We ran r²SCAN on BaPd(PO4)2 (R-3) and found that its B/G is 1.45, its longitudinal speed of sound is 5.28 km/s, its speed of sound (transverse waves) is 3.17 km/s, its Debye sound velocity v_D is 3.50 km/s, its Debye temperature T_D is 448 K and its κ_L,min is 1.2 W/(m·K).

When Y2PdPt3Ge4 (P-4m2) is calculated with r²SCAN (remark: metallic, and in good metals electrons carry most of the heat), the B/G is 4.44, the longitudinal speed of sound is 4.20 km/s, the speed of sound (transverse waves) is 1.75 km/s, the Debye sound velocity v_D is 1.98 km/s, the Debye temperature T_D is 223 K and the κ_L,min is 0.61 W/(m·K).

When Ni2RhInB (P4/mmm) is calculated with r²SCAN (remark: metallic, and in good metals electrons carry most of the heat), the B/G is 3.55, the longitudinal speed of sound is 5.37 km/s, the speed of sound (transverse waves) is 2.43 km/s, the Debye sound velocity v_D is 2.74 km/s, the Debye temperature T_D is 352 K and the κ_L,min is 1.1 W/(m·K).

We ran r2SCAN+U on CrV5(PO4)6 (P1) and found that its B/G is 3.11, its longitudinal speed of sound is 8.21 km/s, its speed of sound (transverse waves) is 3.90 km/s, its Debye sound velocity v_D is 4.38 km/s, its Debye temperature T_D is 573 K and its κ_L,min is 1.7 W/(m·K).